compound & space group & system & theory & remark & result \\
\hline
Sn on Ge's site in free-standing monolayer GeSe (puckered) & - & - & rev-vdW-DF2 & - & most stable charge state for E_F at midgap 0.00 e \\
H-terminated Si(001)-(2×1) except at the reaction site & - & reaction Si2H6(g) → SiH3* + SiH3* (dissociative adsorption) at the two atoms of one dimer (bare Si and bare Si), slab model with a 2.36 nm² lateral cell & r²SCAN+rVV10 & - & newly formed Si–Si bond length in the product (shorter of two) 2.34 Å; product r(Si–Si), max of 2 new bonds 2.34 Å \\
Mo3B2 & P4/mbm & - & RPBE + Boltzmann transport & the same calculation in r2SCAN missed its lab check & a-axis phonon-limited resistivity at 373 K 26.9 uOhm cm; electrical resistivity due to phonon scattering at 373 K, current along c 41.8 uOhm cm; direction-averaged phonon-limited resistivity at 373 K 30.5 uOhm cm \\
gas-phase reaction e + Fe(CO)4(OH2) → CO⁺ + Fe(CO)3(OH2) + 2e & - & - & r²SCAN-D4//ωB97X-D3(BJ) & not checked against measurements; the double hybrid and the other functionals disagree & thermodynamic energy threshold E_thr at 0 K 15.15 eV \\
gaseous bis(ethylcyclopentadienyl)magnesium (Mg(EtCp)2) & - & C atom (bonded to H, 2 C and Mg; C-C 1.42 Å, C-Mg 2.31 Å; one of 4 alike), gas phase, single molecule & RPBE ΔSCF on r²SCAN+rVV10 geometries & its lab check passed, but lacked some of these elements & E_B(C 1s) (E_vac = 0, calibrated to one experimental line) 289.63 eV; ΔE_B(C 1s) relative to C bound to 4 H in CH4(g) -1.21 eV \\
hydroxylated m-ZrO2(-111) with 4.5 bridging OH/nm² & - & reaction O-H* + Ru(EtCp)2 → O-Ru(EtCp)* + EtCpH (Ru(EtCp)2 = bis(ethylcyclopentadienyl)ruthenium) at a full inhibitor layer of butylphosphonic acid (bound by BuPO3H2 + OH* → PC4H10O3* + H2O; 4.5 per nm²), less one molecule per cell,, A = 1.33 nm², P = 10 Pa & transition-state theory on HSE06-D3(BJ)//r²SCAN+rVV10 & not checked against measurements; from a constrained structure, not a true saddle; the reference layer relaxed to a lower form; with estimated vibrations & log10 of the rate constant from the adsorbed state in s⁻¹ at 250 °C -41.2 \\
2H-aluminum nitride & - & C(N)-V(N) associate, charge +1, spin 1/2, about Cs symmetry, nucleus: N with 4 Al at 1.89 to 1.92 Å, 3.7 Å from the atom with the most spin & PBEsol on HSE06 geometries & - & ¹⁴N Fermi contact hyperfine constant 5.38 MHz; dipolar hyperfine coupling T of ¹⁴N (A∥ = A_iso + 2T) 1.64 MHz; ¹⁴N nuclear quadrupole coupling constant 0.59 MHz; local spin population from Voronoi analysis 0.034 electrons \\
low-density a-InGaZnO4 containing one V_O, ρ = 5.24 g cm⁻³ & - & sample size 32 (sites that can act as electron traps), Fermi level at E_C & r²SCAN & a learned potential made the glass; not checked against measurements & fraction of sites with stable charge state +2 56 %; fraction of sites with stable charge state 0 44 % \\
alpha-quartz SiO2 & P3221 & As on Si's site next to F on O's site, in its lowest form at each charge & HSE & not checked against measurements & minimum principal component of the elastic dipole tensor for q = 0 (positive = expansive) 1.0 eV; P_2 (q = 0), elastic dipole tensor eigenvalue with P_1 ≤ P_2 ≤ P_3 (positive for expansion) 5.3 eV; P_1 in the 0 charge state (elastic dipole principal values ordered P_1 ≥ P_2 ≥ P_3, positive for dilatation of the crystal) 8.9 eV \\
beta-Ga2O3 & C2/m & C on O's site next to C on O's site, charge +2, on the O site with 3 Ga at 1.84 to 1.94 Å, atom: Ga with 3 O at 1.80 to 1.85 Å and 1 C at 2.01 Å, 2.0 Å from the defect & PBEsol ΔSCF on r²SCAN geometries & such values missed their lab check, which had only other elements & Ga 2p binding energy shift with respect to the corresponding site in the pristine bulk 0.95 eV; ΔE_B(Ga 2p) relative to the perfect-crystal Ga site average 1.02 eV \\
amorphous multicomponent oxide with In, Ga and Zn cations in a mole ratio of 5:1:6 & - & O atom (bonded to 1 In, 1 Ga and 2 Zn at 1.86 to 2.24 Å), undefected host, quenched structure no. 3 & r²SCAN with semicore states & such values missed their lab check; a learned potential made the glass & ¹⁷O NMR quadrupolar coupling parameter C_Q -3.99 MHz \\
amorphous In-Ga-Zn oxide (In:Ga:Zn = 5:1:3) & - & O atom (bonded to 2 In and 2 Zn at 1.95 to 2.40 Å), defect-free, quenched sample 4 & r²SCAN with semicore states & such values missed their lab check; a learned potential made the glass & ¹⁷O NMR quadrupolar coupling parameter C_Q 2.54 MHz \\